[r2SCAN meta-GGA] YLaO3 [#156] (remark: doubtful): reciprocal of the direction-averaged inverse hole effective mass = 1.219 m_0
[GGA-PBE] Ga2InYO6 [#164], +3% biaxial strain in the (0001) plane: reciprocal of the direction-averaged inverse hole effective mass = 2.039 m_0
[GFN1-xTB (tight binding)] Ag5AuCl6 [#146]: reciprocal of the direction-averaged inverse hole effective mass = 1.960 m_0, shear modulus (VRH average) = 5.42 GPa, E_VRH = 15.59 GPa, elastic tensor component C11 = 47.58 GPa, elastic tensor component C12 = 38.37 GPa
[GGA-PBEsol] ordered Mg0.5Zn0.5O [#6], +1% biaxial strain in the (010) plane: reciprocal of the direction-averaged inverse hole effective mass = 0.864 m_0, E(ε) − E(0) = 1.187 meV per atom, mean in-plane stress (negative in compression) = 1.785 GPa
[PBE+D3(BJ)] B1 KF (remark: doubtful): reciprocal of the direction-averaged inverse hole effective mass = 2.805 m_0
[PW91] tetragonal LaOF [P4/nmm] (remark: doubtful): reciprocal of the direction-averaged inverse hole effective mass = 2.523 m_0
[DFT-LDA] TiSi3O8 [#156], +3% biaxial strain in the (10-10) plane: reciprocal of the direction-averaged inverse hole effective mass = 1.401 m_0
[GGA-PBEsol] CsSi [#142]: reciprocal of the direction-averaged inverse hole effective mass = 1.183 m_0
[SCAN] AlScYN3 [#44]: reciprocal of the direction-averaged inverse hole effective mass = 0.431 m_0
[r2SCAN+rVV10] Sn2LaKO6 [#123], +2% biaxial strain in the (110) plane, other dimensions held (remark: doubtful): reciprocal of the direction-averaged inverse hole effective mass = 1.821 m_0
[r2SCAN meta-GGA] Zr2PbBaO6 [#25], +1.5% biaxial strain in the (100) plane (remark: doubtful): reciprocal of the direction-averaged inverse hole effective mass = 1.596 m_0
[GGA-PBEsol] TiPbO3, 2D sheet: reciprocal of the direction-averaged inverse hole effective mass = 1.862 m_0, mean 2D Young's modulus = 93.34 N/m